SbVN<sub>2</sub>Cl<sub>2</sub>, 2D form, +1.6% in-plane biaxial strain by MS2 → DOS near E<sub>F</sub> (about ±0.2 eV) 0.336 states/eV per atom
chromium(III) oxychloride (CrOCl) (P2/c, monoclinic) by SCAN → magnetic moment per atom 0.00 Bohr magnetons per atom